Computed values

crystal  space group  system  method  result  measured
Sr2FeReO6  I4/m  neutral O vacancy  r²SCAN  net moment change per monovacancy (ΔM_vac) -2 μB  -
SrCu2GeSe4  Ama2  -  r²SCAN  ρ 5.24 g cm⁻³; decomposition energy (negative if stable) 12 meV atom⁻¹; cohesive energy of the solid 3.76 eV/atom  density = 5.279 g/cm³ (orthorhombic, single crystal, from X-ray cell)